LDA gives monoclinic ordered Ta0.5Nb0.5P in C2 a theoretical VBM–CBM gap of 0.00 eV.

LDA predicts that cubic CoIr3 in Pm-3m has a theoretical VBM–CBM gap of 0.00 eV.